Calculated properties

| Formula | Space group | Theory | Result |
|---|---|---|---|
| Pt$_{2}$SrBa$_{2}$ | C2/m | r2SCAN | Ba 5d projected DOS at the Fermi level (states/eV per Ba atom) 0.42; Sr 4d projected DOS at the Fermi level (states/eV per Sr atom) 0.37; Pt 5d projected DOS at the Fermi level (states/eV per Pt atom) 0.084 |
| CuMoO4 | P21/c | r²SCAN+U | calculated minimum vertical gap between the valence and conduction bands 2.32 eV |
| Ti$_{8}$C$_{3}$N | P6$_{3}$mc | r2SCAN | V$_{zz}$(C) -0.73 ×10²¹ V/m²; carbon electric field gradient (EFG) asymmetry parameter 0.58; V$_{zz}$(N) -0.59 ×10²¹ V/m²; nitrogen electric field gradient (EFG) asymmetry parameter 0.00; N NQCC (absolute value) 0.290 MHz; highest pure quadrupole resonance frequency of nitrogen 0.218 MHz |
| CrNa$_{2}$F$_{4}$ | P2$_{1}$/c | r²SCAN+U | formation energy relative to the convex hull 68 meV per atom; ρ$_{calc}$ 3.26 g/cc |
| Rb3Au2TlSb2 | Pm | r²SCAN+rVV10 | Tl 6p electron count per atom (filled states) 1.4; Sb 5s electron count per atom (filled states) 1.7; centre of gravity of the occupied Sb 5s states with respect to the top of the valence band -8.96 eV; Sb 5p electron count per atom (filled states) 4.1; centre of gravity of the occupied Sb 5p states with respect to the top of the valence band -1.99 eV |
| Cd$_{2}$Rb$_{2}$CsCl$_{7}$ | I4/mmm | r²SCAN+rVV10 | minimum cadmium–chlorine bond distance d$_{min}$ 2.56 angstrom; minimum rubidium–chlorine bond distance d$_{min}$ 3.21 angstrom; minimum cesium–chlorine bond distance d$_{min}$ 3.65 angstrom |
| La$_{2}$BaS$_{4}$ | Cmcm | r²SCAN+rVV10 shifted to the HSE06 gap | static index of refraction (electronic only) 2.31; ε$_{∞}$ 5.35; optical constant n at 589 nm 2.45; optical anisotropy Δn in the long-wavelength limit 0.035; Δn(589 nm) 0.053; direct-transition absorption onset at α = 1 × 10⁴ cm⁻¹ 2.80 eV |
| PmBr$_{2}$F | R3m | r²SCAN+rVV10 | atomic volume 25.2 Å3/atom |